When Cd₂(HF₂)(PF₆)F₂ in P1̄ is calculated with DFT-r2SCAN, the heat of formation is -2.48 eV/atom.
When La₄Ni₃Sb₈ in P4̄m2 is calculated with r²SCAN+rVV10, the heat of formation is -0.90 eV/atom.
When ZrRhIrIn in I4̄m2 is calculated with DFT-r2SCAN, the heat of formation is -0.80 eV/atom.
We ran DFT-r2SCAN on LiPa2TaO8 in Cmmm and found that its heat of formation is -3.38 eV/atom.
When LaYNi₂ in Pmc2₁ is calculated with DFT-r2SCAN, the heat of formation is -0.30 eV/atom.
When Na₃Sr₂EuBiAs₂ in Amm2 is calculated with r²SCAN+rVV10, the heat of formation is -0.99 eV/atom.
We ran DFT-r2SCAN on Ba₇Ti₂Nb₄O₂₁ in R3̄m and found that its heat of formation is -3.27 eV/atom.
When Ag₁₅In₄Ga in P4/mmm is calculated with DFT-r2SCAN, the heat of formation is -0.03 eV/atom.
We ran DFT-r2SCAN on La₂Ni₄CuSi₃ in P4̄m2 and found that its heat of formation is -0.64 eV/atom.
When TiRuGe in P6̄2m is calculated with DFT-r2SCAN, the heat of formation is -0.68 eV/atom.
When Ta₂CSe₂ in R3̄m is calculated with r²SCAN+rVV10, the heat of formation is -0.92 eV/atom.
When Nb₄MoMn₅ in P4/mmm is calculated with DFT-r2SCAN, the heat of formation is 0.08 eV/atom.
We ran DFT-r2SCAN on Ag3PS3 in R3c and found that its heat of formation is -0.17 eV/atom.
We ran r²SCAN+rVV10 on Sr₄Bi₂O in I4/mmm and found that its heat of formation is -1.74 eV/atom.
We ran r²SCAN+rVV10 on Rb2MgPu2S6 in C2/m and found that its heat of formation is -1.71 eV/atom.
When Sr₂YAgCu₂O₇ in Ima2 is calculated with DFT-r2SCAN, the heat of formation is -1.95 eV/atom.
We ran DFT-r2SCAN on CsCmO3 in Pm-3m and found that its heat of formation is -2.19 eV/atom.
We ran r²SCAN+rVV10 on C₁₂H₁₃NO₃RuSi in P1̄ and found that its heat of formation is -0.21 eV/atom.
When La10Sn3Sb3 in P-62m is calculated with DFT-r2SCAN, the heat of formation is -1.01 eV/atom.
When LaNi₄P₂ in P4₂/mnm is calculated with DFT-r2SCAN, the heat of formation is -0.73 eV/atom.
We ran r²SCAN+U on BaSrCoF₆ in P3̄1c and found that its heat of formation is -3.51 eV/atom.
When Mg₂Pd₅Si in Pbam is calculated with DFT-r2SCAN, the heat of formation is -0.72 eV/atom.
We ran DFT-r2SCAN on Mn₂GeC in P6₃/mmc and found that its heat of formation is -0.07 eV/atom.
We ran DFT-r2SCAN on CaMgCu2Ge2 in P-3m1 and found that its heat of formation is -0.37 eV/atom.